Computed values

the reaction Ir(MeCp)* → Ir* + (MeCp)* on Ir(100)
functional: rev-vdW-DF2
Ir-C separation at the saddle point for the dissociating bond: 3.33 Å
imaginary frequency of the transition state (magnitude, rigid slab): 54 cm^-1
q_Bader(ads) at the TS: -0.16 e
E_ZPE(TS) − E_ZPE(IS): -0.12 eV